melt-quenched amorphous Si42C42N16 (at.%, mass density 2.716 g cm⁻³) | r2SCAN+rVV10 (remark: a learned potential made the glass) | harmonic heat capacity (500 K) 1.03 J/(g K) | harmonic heat capacity (600 K) 1.10 J/(g K)
melt-quenched amorphous (Ta2O5)0.3(Nb2O5)0.238(HfO2)0.277(GeO2)0.185 | r2SCAN+rVV10 (remark: a learned potential made the glass) | harmonic heat capacity (100 K) 0.148 J/(g K) | harmonic heat capacity (150 K) 0.218 J/(g K) | harmonic heat capacity (200 K) 0.273 J/(g K) | harmonic heat capacity (250 K) 0.314 J/(g K) | harmonic heat capacity (300 K) 0.346 J/(g K) | harmonic heat capacity (400 K) 0.387 J/(g K)
melt-quenched amorphous (ZrO2)0.57(SiO2)0.26(HfO2)0.17 | r2SCAN+rVV10 (remark: a learned potential made the glass) | harmonic heat capacity (100 K) 0.168 J/(g K) | harmonic heat capacity (150 K) 0.263 J/(g K) | harmonic heat capacity (200 K) 0.338 J/(g K) | harmonic heat capacity (250 K) 0.395 J/(g K) | harmonic heat capacity (300 K) 0.439 J/(g K) | harmonic heat capacity (400 K) 0.497 J/(g K)
melt-quenched amorphous Ge35Si26Se39 | r2SCAN+rVV10 (remark: a learned potential made the glass) | harmonic heat capacity (100 K) 0.226 J/(g K) | harmonic heat capacity (150 K) 0.286 J/(g K) | harmonic heat capacity (200 K) 0.321 J/(g K) | harmonic heat capacity (250 K) 0.342 J/(g K) | harmonic heat capacity (300 K) 0.356 J/(g K) | harmonic heat capacity (400 K) 0.371 J/(g K)
melt-quenched amorphous (Ta2O5)0.331(ZrO2)0.496(Al2O3)0.173 | r2SCAN+rVV10 (remark: a learned potential made the glass) | harmonic heat capacity (100 K) 0.147 J/(g K) | harmonic heat capacity (150 K) 0.226 J/(g K) | harmonic heat capacity (200 K) 0.289 J/(g K) | harmonic heat capacity (250 K) 0.338 J/(g K) | harmonic heat capacity (300 K) 0.374 J/(g K) | harmonic heat capacity (400 K) 0.423 J/(g K)
melt-quenched amorphous (SiO2)0.913(Al2O3)0.087 | r2SCAN+rVV10 (remark: a learned potential made the glass) | harmonic heat capacity (100 K) 0.263 J/(g K) | harmonic heat capacity (150 K) 0.416 J/(g K) | harmonic heat capacity (200 K) 0.544 J/(g K) | harmonic heat capacity (250 K) 0.652 J/(g K) | harmonic heat capacity (300 K) 0.743 J/(g K) | harmonic heat capacity (400 K) 0.882 J/(g K)
melt-quenched amorphous AlO0.766N0.49 | r2SCAN+rVV10 (remark: a learned potential made the glass) | harmonic heat capacity (500 K) 1.01 J/(g K) | harmonic heat capacity (600 K) 1.06 J/(g K)
melt-quenched amorphous Ge22.22Sb22.22Te11.11Se44.44 (at.%) | r2SCAN+rVV10 (remark: a learned potential made the glass) | harmonic heat capacity (100 K) 0.201 J/(g K) | harmonic heat capacity (150 K) 0.232 J/(g K) | harmonic heat capacity (200 K) 0.247 J/(g K) | harmonic heat capacity (250 K) 0.255 J/(g K) | harmonic heat capacity (300 K) 0.259 J/(g K) | harmonic heat capacity (400 K) 0.264 J/(g K)
a-Mo42Cu36Al22 | r2SCAN (remark: a learned potential made the glass; the alloy has partly unmixed) | harmonic heat capacity (500 K) 0.350 J/(g K) | harmonic heat capacity (600 K) 0.353 J/(g K)
amorphous Sb27As17Si12Se44 | r2SCAN+rVV10 (remark: a learned potential made the glass) | harmonic heat capacity (500 K) 0.291 J/(g K) | harmonic heat capacity (600 K) 0.293 J/(g K)
amorphous Si81Al19 oxynitride with 50% N | r2SCAN+rVV10 (remark: a learned potential made the glass) | harmonic heat capacity (100 K) 0.202 J/(g K) | harmonic heat capacity (150 K) 0.357 J/(g K) | harmonic heat capacity (200 K) 0.496 J/(g K) | harmonic heat capacity (250 K) 0.616 J/(g K) | harmonic heat capacity (300 K) 0.717 J/(g K) | harmonic heat capacity (400 K) 0.869 J/(g K)
melt-quenched amorphous Ge9Sb29Te62 | r2SCAN+rVV10 (remark: a learned potential made the glass) | harmonic heat capacity (500 K) 0.204 J/(g K) | harmonic heat capacity (600 K) 0.205 J/(g K)
melt-quenched amorphous (Ga2O3)0.68(In2O3)0.32 | r2SCAN+rVV10 (remark: a learned potential made the glass) | harmonic heat capacity (100 K) 0.187 J/(g K) | harmonic heat capacity (150 K) 0.276 J/(g K) | harmonic heat capacity (200 K) 0.345 J/(g K) | harmonic heat capacity (250 K) 0.397 J/(g K) | harmonic heat capacity (300 K) 0.436 J/(g K) | harmonic heat capacity (400 K) 0.486 J/(g K)
melt-quenched amorphous In8Ga5Te87 | r2SCAN+rVV10 (remark: a learned potential made the glass) | harmonic heat capacity (100 K) 0.170 J/(g K) | harmonic heat capacity (150 K) 0.186 J/(g K) | harmonic heat capacity (200 K) 0.192 J/(g K) | harmonic heat capacity (250 K) 0.196 J/(g K) | harmonic heat capacity (300 K) 0.197 J/(g K) | harmonic heat capacity (400 K) 0.199 J/(g K)
amorphous La52Al48 oxynitride with 18% N | r2SCAN+rVV10 (remark: a learned potential made the glass) | harmonic heat capacity (100 K) 0.182 J/(g K) | harmonic heat capacity (150 K) 0.266 J/(g K) | harmonic heat capacity (200 K) 0.331 J/(g K) | harmonic heat capacity (250 K) 0.380 J/(g K) | harmonic heat capacity (300 K) 0.416 J/(g K) | harmonic heat capacity (400 K) 0.464 J/(g K)
melt-quenched amorphous (Ta2O5)0.471(BaO)0.529 | r2SCAN+rVV10 (remark: a learned potential made the glass) | harmonic heat capacity (500 K) 0.336 J/(g K) | harmonic heat capacity (600 K) 0.346 J/(g K)